{"formula": "(010)-oriented Ga4ZrSc surface", "sg": "Imm2, no. 44", "case": "9.8 Å film", "xc": "HSE12", "computed band gap [eV]": 0.00}
{"formula": "(101)-oriented rutile molybdenum dioxide surface", "sg": "P42/mnm, no. 136", "case": "7.8 Å film", "xc": "vdW-DF2", "computed band gap [eV]": 0.00}
{"formula": "YLuO4", "case": "film with its surfaces parallel to the (010) planes, about 7 Å thick (on the ordered crystal's own axes), with La for the outermost Lu", "xc": "LDA", "computed band gap [eV]": 2.80}
{"formula": "(010)-oriented InCuSTe surface", "sg": "Cc, no. 9", "case": "12.4 Å film", "xc": "HSE06", "computed band gap [eV]": 1.60}
{"formula": "Cu4Pd4Pt", "sg": "I4/mmm, no. 139", "xc": "HSE06", "computed band gap [eV]": 0.00}
{"formula": "AlIn2BAs4", "sg": "Amm2, no. 38", "xc": "r²SCAN", "computed band gap [eV]": 0.00}
{"formula": "Ga2Al3O8", "sg": "C2/m", "case": "(100) surface, 13.5 Å film", "xc": "HSE06", "computed band gap [eV]": 0.00}
{"formula": "zinc oxide (ZnO)", "sg": "R3m, no. 160", "case": "(11-20)-oriented surface, 6.4 Å film", "xc": "HISS", "computed band gap [eV]": 3.86, "experimental value": "bulk ZnO (hexagonal, P63mc): band gap 3.35 eV"}
{"formula": "(010)-oriented ZnNiRh4 surface", "sg": "C2/m, no. 12", "case": "11.8 Å film", "xc": "PBEsol", "computed band gap [eV]": 0.00}
{"formula": "K2Li2SnTe4", "sg": "Fmm2", "xc": "r²SCAN", "computed band gap [eV]": 1.30}
{"formula": "(110)-oriented Ti3Te4 surface", "sg": "C2/m, no. 12", "case": "3.6 Å film", "xc": "HSE06", "remark": "doubtful", "computed band gap [eV]": 0.41}
{"formula": "(100)-oriented AlGa3InP5 surface", "sg": "Imm2, no. 44", "case": "5.9 Å film", "xc": "HSE06", "computed band gap [eV]": 0.83}